{"formula": "MgHg2S3", "sg": "Imm2", "case": "In substituting for Hg, 1 in 10", "xc": "DFT-r2SCAN", "lattice constant a [Å]": 4.164, "lattice constant b [Å]": 12.42, "lattice constant c [Å]": 5.823, "mean distance from the doped site to its 4 nearest neighbours [Å]": 2.500, "change in volume per atom [%]": 1.147}
{"formula": "K2BC3N3", "sg": "Fdd2", "measured": "K2BC3N3 (orthorhombic): density = 1.749 g/cm³ (150 K, calculated from X-ray cell)", "xc": "DFT-HSE06", "lattice constant a [Å]": 10.81, "lattice constant b [Å]": 13.50, "lattice constant c [Å]": 9.031, "density [g/cm³]": 1.683, "mean distance to the nearest neighbour [Å]": 1.587, "shortest distance between two atoms [Å]": 1.171}
{"formula": "Au5BiS4", "sg": "P-1", "xc": "DFT-r2SCAN", "lattice constant a [Å]": 4.279, "lattice constant b [Å]": 7.660, "lattice constant c [Å]": 7.690}
{"formula": "AgMnBr3", "sg": "C2/m", "xc": "DFT-PBEsol", "lattice constant a [Å]": 6.894, "lattice constant b [Å]": 11.97, "lattice constant c [Å]": 6.747}
{"formula": "CrHfCN", "sg": "P4/mmm", "case": "tungsten incorporated on the hafnium sublattice, 1 of 8 replaced", "xc": "DFT-r2SCAN", "lattice constant a [Å]": 3.157, "lattice constant c [Å]": 4.319, "mean distance from the doped site to its 6 nearest neighbours [Å]": 2.142, "change in volume per atom [%]": -1.268}
{"formula": "KB3S5", "sg": "P1", "case": "arsenic incorporated on the sulfur sublattice (site 2 of 5), 1 of 20 replaced", "xc": "DFT-r2SCAN", "lattice constant a [Å]": 5.475, "lattice constant b [Å]": 6.049, "lattice constant c [Å]": 6.268, "mean distance from the doped site to its 2 nearest neighbours [Å]": 2.005, "change in volume per atom [%]": 1.701}
{"formula": "RuCrO4", "sg": "Cmmm", "xc": "DFT-r2SCAN", "lattice constant a [Å]": 6.363, "lattice constant b [Å]": 6.464, "lattice constant c [Å]": 2.934, "density [g/cm³]": 5.975, "mean distance to the nearest neighbour [Å]": 1.921, "shortest distance between two atoms [Å]": 1.916}
{"formula": "ScPd7P2", "sg": "I4/mmm", "case": "Pt substituting for Pd (10-fold site), 1 in 35", "xc": "DFT-r2SCAN", "lattice constant a [Å]": 3.969, "lattice constant c [Å]": 19.52, "mean distance from the doped site to its 10 nearest neighbours [Å]": 2.679, "change in volume per atom [%]": 0.017}
{"formula": "Cs2TlSb", "sg": "Imm2", "xc": "DFT-HSE06", "lattice constant a [Å]": 4.642, "lattice constant b [Å]": 6.424, "lattice constant c [Å]": 12.51, "density [g/cm³]": 5.269, "mean distance to the nearest neighbour [Å]": 3.470, "shortest distance between two atoms [Å]": 2.986}
{"formula": "SrO2", "sg": "Cmcm", "case": "potassium incorporated on the strontium sublattice, 1 of 12 replaced", "xc": "DFT-r2SCAN", "lattice constant a [Å]": 5.206, "lattice constant b [Å]": 8.248, "lattice constant c [Å]": 4.919, "mean distance from the doped site to its 8 nearest neighbours [Å]": 2.662, "change in volume per atom [%]": 1.300}
{"formula": "CsAgSnCl6", "sg": "P312", "xc": "DFT-PBEsol", "lattice constant a [Å]": 6.775, "lattice constant c [Å]": 7.566, "density [g/cm³]": 3.159, "mean distance to the nearest neighbour [Å]": 2.594, "shortest distance between two atoms [Å]": 2.457}
{"formula": "VSe", "sg": "Cmcm", "case": "niobium incorporated on the vanadium sublattice, 1 of 16 replaced", "xc": "DFT-r2SCAN", "lattice constant a [Å]": 3.835, "lattice constant b [Å]": 6.379, "lattice constant c [Å]": 6.056}